First-principles data

Calculations on a vacancy of Si next to interstitial O in diamond cubic Si (Fd-3m) (net spin 0 μB at charge 0 and 1 μB at charge -1) with DD-r2SCAN yield a ΔQ (0/-1) of 2.00 amu^½ Å and a largest atomic displacement between the 0 and -1 charge states of 0.16 Å.